When CaCu5Al2 (Immm) is calculated with r²SCAN, the reflectance (450 nm) is 60 %, the reflectance (550 nm) is 81 %, the reflectance (633 nm) is 86 % and the reflectance (650 nm) is 86 %.
We ran r²SCAN on Ir<sub>4</sub>InB<sub>4</sub> (P4<sub>2</sub>/n) and found that its energy of formation is -0.2 eV/atom.